Computed values

[r2SCAN meta-GGA] orthorhombic V3CP (#63), (130) face, P termination above V: vacuum work function = 4.34 eV
[r2SCAN+rVV10 with HSE06 band edges] rhombohedral CdIn4P4Se (#160), V_Cd center, under the most favorable growth conditions for the defect (remark: further charges may be stable): formation energy (EF = Eg/2) = 1.76 eV
[r2SCAN meta-GGA] triclinic GdAl22O34 (#2), (001) face, GdO2 termination above 2 Al, from the bulk band edges: ionization potential = 3.11 eV
[r2SCAN meta-GGA] orthorhombic La3Gd5O12 (#24), (101) face, O termination above GdO, La2O2, GdO, O and GdO, from the bulk band edges: ionization potential = 4.52 eV
[r2SCAN+U] Co(BF4)F (C2/c), (001) surface, ending in half a plane of Co over F, from the bulk band edges: ionization potential = 7.93 eV
[r2SCAN meta-GGA] LaNi2Rh3 (P6/mmm), (0001) surface, ending in 3 Rh over LaNi2 and, on the other side, ending in LaNi2 over 3 Rh: surface energy γ̄ (mean of top and bottom surfaces) = 2.22 J/m^2, average isotropic surface stress (positive = tensile) = 1.6 N/m
[r2SCAN meta-GGA] orthorhombic MnGaSe3 (#62), (100) face, Se termination above Se and Mn: vacuum work function = 5.67 eV
[r2SCAN with HSE06 band edges] wurtzite-derived Mg2SbN3, N_i center (remark: further charges may be stable): number of unpaired electrons in the +3 charge state = 0.00, number of unpaired electrons in the +2 charge state = 1, number of unpaired electrons in the 0 charge state = 1, number of unpaired electrons in the -1 charge state = 0.00